Computed values

Q: What does HSE06 on r²SCAN geometries give for a Ga atom (bonded to 4 O at 1.83 to 1.87 Å) in non-crystalline InGaZnO4 (undefected host, quenched structure no. 8) (remark: such values missed their lab check; a learned potential made the glass)?
A: The ⁷¹Ga C_Q is 12.5 MHz.